Simulation summary

Crystal	Space group	System	Method	Remark	Formation energy E_f [eV]
MoWTi2S8	Pmm2	neutral S vacancy (next to 2 Ti and 1 W), 24-atom cell, chemical potentials of the pure elements	HSE06+D3(BJ)	doubtful: it includes the strain energy of another functional's geometry	2.42